Computed values

We ran r2SCAN on Al2Cu2La3 in No. 71 and found that its mean atoms-in-molecules (AIM) charge on La is 1.14 e, its mean atoms-in-molecules (AIM) charge on Cu is -1.01 e and its mean atoms-in-molecules (AIM) charge on Al is -0.71 e.
When HfKS3 in No. 15 is calculated with r2SCAN+rVV10, the mean atoms-in-molecules (AIM) charge on K is 0.83 e, the mean atoms-in-molecules (AIM) charge on Hf is 2.23 e and the mean atoms-in-molecules (AIM) charge on S is -1.02 e.
When AgLa6Sn in No. 139 is calculated with r2SCAN, the mean atoms-in-molecules (AIM) charge on La is 0.46 e, the mean atoms-in-molecules (AIM) charge on Ag is -1.17 e and the mean atoms-in-molecules (AIM) charge on Sn is -1.60 e.
When As2CdGeK in No. 2 is calculated with r2SCAN+rVV10, the mean atoms-in-molecules (AIM) charge on K is 0.80 e, the mean atoms-in-molecules (AIM) charge on Cd is 0.43 e, the mean atoms-in-molecules (AIM) charge on Ge is 0.34 e and the mean atoms-in-molecules (AIM) charge on As is -0.78 e.
We ran r2SCAN+rVV10 on H2O3Po in No. 19 and found that its mean atoms-in-molecules (AIM) charge on Po is 2.49 e, its mean atoms-in-molecules (AIM) charge on O is -1.25 e and its mean atoms-in-molecules (AIM) charge on H is 0.63 e.
We ran r2SCAN on Co2CrGe in No. 123 and found that its mean atoms-in-molecules (AIM) charge on Co is -0.34 e, its mean atoms-in-molecules (AIM) charge on Cr is 0.72 e and its mean atoms-in-molecules (AIM) charge on Ge is -0.04 e.
When Br8Sr3Tl2 in No. 12 is calculated with r2SCAN+rVV10, the mean atoms-in-molecules (AIM) charge on Tl is 0.73 e, the mean atoms-in-molecules (AIM) charge on Sr is 1.58 e and the mean atoms-in-molecules (AIM) charge on Br is -0.78 e.
We ran r2SCAN on F13K5Pb2 in No. 12 and found that its mean atoms-in-molecules (AIM) charge on K is 0.90 e, its mean atoms-in-molecules (AIM) charge on Pb is 2.50 e and its mean atoms-in-molecules (AIM) charge on F is -0.73 e.
When GaNiS2 in No. 160 is calculated with r2SCAN, the mean atoms-in-molecules (AIM) charge on Ni is 0.47 e, the mean atoms-in-molecules (AIM) charge on Ga is 1.20 e and the mean atoms-in-molecules (AIM) charge on S is -0.83 e.
When antifluorite potassium hexachlororhenate(IV) in No. 225 is calculated with r2SCAN+rVV10, the mean atoms-in-molecules (AIM) charge on K is 0.89 e, the mean atoms-in-molecules (AIM) charge on Re is 1.81 e and the mean atoms-in-molecules (AIM) charge on Cl is -0.60 e.
We ran r2SCAN on AgGa2Mg3Y3 in No. 189 and found that its mean atoms-in-molecules (AIM) charge on Y is 1.52 e, its mean atoms-in-molecules (AIM) charge on Mg is 1.32 e, its mean atoms-in-molecules (AIM) charge on Ag is -3.19 e and its mean atoms-in-molecules (AIM) charge on Ga is -2.68 e.
We ran r2SCAN on CaInMg2 in No. 59 and found that its mean atoms-in-molecules (AIM) charge on Ca is 1.33 e, its mean atoms-in-molecules (AIM) charge on Mg is 0.90 e and its mean atoms-in-molecules (AIM) charge on In is -3.13 e.
We ran r2SCAN+rVV10 on C9H14BrNO in No. 9 and found that its mean atoms-in-molecules (AIM) charge on C is 0.11 e, its mean atoms-in-molecules (AIM) charge on H is 0.04 e, its mean atoms-in-molecules (AIM) charge on O is -0.65 e, its mean atoms-in-molecules (AIM) charge on N is -0.61 e and its mean atoms-in-molecules (AIM) charge on Br is -0.18 e.
When RbKGeSe3 in P-1 is calculated with r2SCAN+rVV10, the mean atoms-in-molecules (AIM) charge on Rb is 0.82 e, the mean atoms-in-molecules (AIM) charge on K is 0.82 e, the mean atoms-in-molecules (AIM) charge on Ge is 1.04 e and the mean atoms-in-molecules (AIM) charge on Se is -0.89 e.
When Ba2Rh2In in Immm is calculated with r2SCAN, the mean atoms-in-molecules (AIM) charge on Ba is 1.09 e, the mean atoms-in-molecules (AIM) charge on Rh is -1.07 e and the mean atoms-in-molecules (AIM) charge on In is -0.05 e.
We ran r2SCAN on Sr2LaBiO6 in P21/c and found that its mean atoms-in-molecules (AIM) charge on Sr is 1.62 e, its mean atoms-in-molecules (AIM) charge on La is 2.11 e, its mean atoms-in-molecules (AIM) charge on Bi is 2.57 e and its mean atoms-in-molecules (AIM) charge on O is -1.32 e.
When B2S2Se in No. 109 is calculated with r2SCAN, the mean atoms-in-molecules (AIM) charge on B is 1.33 e, the mean atoms-in-molecules (AIM) charge on Se is -0.54 e and the mean atoms-in-molecules (AIM) charge on S is -1.06 e.
When Hf6In2Mn in No. 189 is calculated with r2SCAN, the mean atoms-in-molecules (AIM) charge on Hf is 0.81 e, the mean atoms-in-molecules (AIM) charge on Mn is -2.00 e and the mean atoms-in-molecules (AIM) charge on In is -1.44 e.
When CuMnTi2 in No. 225 is calculated with r2SCAN, the mean atoms-in-molecules (AIM) charge on Ti is 1.22 e, the mean atoms-in-molecules (AIM) charge on Mn is -1.26 e and the mean atoms-in-molecules (AIM) charge on Cu is -1.19 e.
When As2Ba6NSe in No. 14 is calculated with r2SCAN+rVV10, the mean atoms-in-molecules (AIM) charge on Ba is 1.20 e, the mean atoms-in-molecules (AIM) charge on As is -1.92 e, the mean atoms-in-molecules (AIM) charge on N is -1.87 e and the mean atoms-in-molecules (AIM) charge on Se is -1.48 e.
We ran r2SCAN on BeGeS4Tl2 in No. 82 and found that its mean atoms-in-molecules (AIM) charge on Tl is 0.64 e, its mean atoms-in-molecules (AIM) charge on Be is 1.68 e, its mean atoms-in-molecules (AIM) charge on Ge is 1.39 e and its mean atoms-in-molecules (AIM) charge on S is -1.09 e.
When LuCmTe3 in No. 63 is calculated with r2SCAN+rVV10, the mean atoms-in-molecules (AIM) charge on Lu is 1.79 e, the mean net atomic charge of curium from Bader analysis is 1.65 e and the mean atoms-in-molecules (AIM) charge on Te is -1.15 e.
We ran r2SCAN+U+rVV10 on Hg3VS2F6 in C2/m and found that its mean atoms-in-molecules (AIM) charge on Hg is 0.83 e, its mean atoms-in-molecules (AIM) charge on V is 2.43 e, its mean atoms-in-molecules (AIM) charge on S is -0.37 e and its mean atoms-in-molecules (AIM) charge on F is -0.70 e.
We ran r2SCAN on Ta4AuGaC2 in P-6m2 and found that its mean atoms-in-molecules (AIM) charge on Ta is 1.47 e, its mean atoms-in-molecules (AIM) charge on Au is -1.12 e, its mean atoms-in-molecules (AIM) charge on Ga is -0.69 e and its mean atoms-in-molecules (AIM) charge on C is -2.04 e.
When Cs3Nd2S6Sm in No. 12 is calculated with r2SCAN+rVV10, the mean atoms-in-molecules (AIM) charge on Cs is 0.79 e, the mean atoms-in-molecules (AIM) charge on Nd is 1.97 e, the mean atoms-in-molecules (AIM) charge on Sm is 1.96 e and the mean atoms-in-molecules (AIM) charge on S is -1.38 e.
We ran r2SCAN on Y3Fe8Ni in R-3m and found that its mean atoms-in-molecules (AIM) charge on Y is 1.51 e, its mean atoms-in-molecules (AIM) charge on Fe is -0.43 e and its mean atoms-in-molecules (AIM) charge on Ni is -1.05 e.
We ran r2SCAN on AgO6P2 in No. 63 and found that its mean atoms-in-molecules (AIM) charge on Ag is 1.20 e, its mean atoms-in-molecules (AIM) charge on P is 3.88 e and its mean atoms-in-molecules (AIM) charge on O is -1.49 e.
We ran r2SCAN+rVV10 on C4HF3N2O in No. 14 and found that its mean atoms-in-molecules (AIM) charge on C is 1.05 e, its mean atoms-in-molecules (AIM) charge on H is 0.55 e, its mean atoms-in-molecules (AIM) charge on O is -1.24 e, its mean atoms-in-molecules (AIM) charge on N is -0.77 e and its mean atoms-in-molecules (AIM) charge on F is -0.67 e.
We ran r2SCAN on AgGa5Mg2 in No. 139 and found that its mean atoms-in-molecules (AIM) charge on Mg is 1.54 e, its mean atoms-in-molecules (AIM) charge on Ag is -0.55 e and its mean atoms-in-molecules (AIM) charge on Ga is -0.51 e.
We ran r2SCAN+rVV10 on AgNbS3 in No. 2 and found that its mean atoms-in-molecules (AIM) charge on Ag is 0.46 e, its mean atoms-in-molecules (AIM) charge on Nb is 1.93 e and its mean atoms-in-molecules (AIM) charge on S is -0.80 e.
We ran r2SCAN on AlAuCuPd in No. 216 and found that its mean atoms-in-molecules (AIM) charge on Pd is -0.88 e, its mean atoms-in-molecules (AIM) charge on Cu is 0.26 e, its mean atoms-in-molecules (AIM) charge on Au is -1.30 e and its mean atoms-in-molecules (AIM) charge on Al is 1.92 e.
When CsTl3Br8 in P-3m1 is calculated with r2SCAN+rVV10, the mean atoms-in-molecules (AIM) charge on Cs is 0.88 e, the mean atoms-in-molecules (AIM) charge on Tl is 0.98 e and the mean atoms-in-molecules (AIM) charge on Br is -0.48 e.